Calculated properties

When Rh on Hf's site in monoclinic HfO2 (P21/c) (charge -2, spin 1/2, about C1 symmetry) is calculated with PBEsol on HSE06 geometries, the integrated spin density summed over all Hf sites is 0.03 electrons, the integrated spin density summed over all O sites is 0.22 electrons and the integrated spin density summed over all Rh sites is 0.75 electrons. We ran r2SCAN + harmonic transition-state theory on H diffusing interstitially in Nb₄N₃ (I4/mmm) (without tunneling correction, fastest direction, parallel to the (001) plane) (remark: not checked against measurements; a lower path may have been missed) and found that its log₁₀[D(100 °C)/(m² s⁻¹)] is -51.3, its log₁₀[D(400 °C)/(m² s⁻¹)] is -30.6, its log₁₀[D(800 °C)/(m² s⁻¹)] is -21.0, its activation energy for diffusion from the Arrhenius slope at 400 °C is 3.44 eV and its base-10 logarithm of the Arrhenius prefactor for diffusion in m²/s at 400 °C is -4.9. We ran ωB97M-V/SMD//B3LYP-D4 on OH⁻-mediated Ge–O cleavage of Ge(OH)₃-OSiH₃, a cluster model of oxidized SiGe, in aqueous solution (1 explicit waters beyond the reactants, c(etchant) = 1 mol/L, associative) (remark: this method missed its lab check; the change with temperature is unreliable; with so few waters the barrier may be far off) and found that its activation free energy at 80 °C (largest rise from the reactants or any earlier minimum) is 33.7 kJ mol⁻¹ and its log10 of the Eyring rate constant per bond (s⁻¹) at 80 °C and 1 M etchant is 7.9. We ran HSE06-D3(BJ)//r2SCAN+rVV10 on the etch reaction HfF4(s) + 2 NH3(g) → HfF2(NH2)2(g) + 2 HF(g) of bulk HfF4 (C2/c) (remark: only r2SCAN+rVV10 has a lab check's verdict) and found that its energy change of the overall reaction per etched atom is 4.64 eV.